Calculated properties

At the HSE06 (relaxed in HSE06) level, interstitial hydrogen in amorphous indium gallium tin oxide (In:Ga:Sn = 1:1:1) (remark: a learned potential made the glass; probably too shallow; leaves out levels buried in the valence band) shows a standard deviation over sites of the filled Kohn-Sham level of H (charge -1) of 0.26 eV. According to DD-PBE0, a-In-Sn-O (In:Sn = 5:1) containing an H_i defect (remark: a learned potential made the glass; leaves out levels buried in the valence band) has a standard deviation over sites of the filled Kohn-Sham level of H (charge -1) of 0.22 eV. According to HSE06 (relaxed in HSE06), a-In-Nb-O (In:Nb = 5:1) containing an H_i defect (remark: a learned potential made the glass; probably too shallow; leaves out levels buried in the valence band) has a standard deviation over sites of the filled Kohn-Sham level of H (charge -1) of 0.13 eV.